β-W(100) on top of β-WP2(010) by r2SCAN+rVV10 => interfacial work of separation 3.70 J m⁻², shortest interatomic distance across the interface 2.33 Å, contact potential V_c -0.68 eV
Fm-3m Co2FeAl(111) on P-3m1 La2O2S(0001) by r2SCAN+rVV10 (remark: this method failed a lab check: work of separation) => interfacial work of separation 2.33 J m⁻²
Fm-3m MnSe(100) on P-4m2 CdZnTe2(100) [zincblende (110)] by r2SCAN+rVV10 => interfacial work of separation 0.30 J m⁻², shortest interatomic distance across the interface 2.94 Å, potential step due to the interface dipole -0.13 eV
orthorhombic PtGeSe(010) on top of tetragonal BaZrN2(001) by r2SCAN+rVV10 => interfacial work of separation 0.67 J m⁻², shortest interatomic distance across the interface 3.37 Å, potential step due to the interface dipole 2.64 eV